Simulation summary

tetragonal SrLi$_2$PtPb (I4mm, no. 107) by MACE-MPA-0 (machine-learned potential) => bulk modulus B$_0$ 34 GPa
tetragonal Y$_3$ScCu$_4$ (P4/mmm, no. 123) by r2SCAN+SOC => calculated E$_{gap}$ 0.00 eV